Crystal	Space group	Method	Remark	Result
La₃Ga₅ZrO₁₄	P321, trigonal	r2SCAN	-	calculated direct band gap 4.57 eV
Na2LiNdBi2	P3m1	r2SCAN+rVV10	4f levels left out	calculated E_g 0.34 eV
alpha-Pt₂Si	-	PBEsol	-	phonon-limited resistivity along the most conductive direction at 300 K 3.47 micro-ohm cm; ratio of the resistivity along the least conductive direction to that along the most conductive 1.35; phonon-limited electrical resistivity at 77 K from the Ziman formula 0.79 micro-ohm cm; phonon-limited (1/ρ)(dρ/dT) at T = 300 K 0.36 % per K; electron momentum relaxation time at 300 K (Drude model) 22.1 fs; plasma frequency (PBEsol) 7.26 eV
CaHg₂F₄	I4/mmm, tetragonal	r2SCAN	-	volume per atom 18.7 Å3/atom
CsTaF₆	R3̄, rhombohedral	r2SCAN+rVV10	-	net magnetic moment μ 0.00 μ_B/atom
BiBr2Cl	Pnma	r2SCAN+rVV10	-	electron effective mass 0.60 m_0
WSi₂P₄	R3m, rhombohedral	r2SCAN+rVV10	-	net magnetic moment μ 0.00 μ_B/atom
Pb₄SBr₆	Imm2, orthorhombic	r2SCAN+rVV10	-	enthalpy of formation -0.96 eV/atom
K₂B₁₂H₃Br₉	R3, rhombohedral	r2SCAN	-	enthalpy of formation -0.69 eV/atom
CaAgVO₄	Cmcm, orthorhombic	r2SCAN	-	calculated E_g 2.41 eV
SrFe₂Al₆Si₃	P6/mmm, hexagonal	r2SCAN	-	density 3.76 g cm⁻³; energy relative to the most stable decomposition products 4 meV atom⁻¹; energy of cohesion 4.18 eV/atom; density of states at the Fermi level 0.20 per eV per atom
RbNbB₂O₆	Pmn2₁, orthorhombic	r2SCAN with independent particles and HSE06's gap, where absorption reaches 1 per μm	by direct transitions alone, 0.64 eV above the indirect gap	E(α = 1 μm⁻¹) 5.47 eV